When NaLi2Tl2Br5 (Cm) is calculated with r²SCAN, the average distance d_avg from Na to the 5 nearest atoms is 2.900 Å and the average distance d_avg from Li to the 5 nearest atoms is 2.805 Å.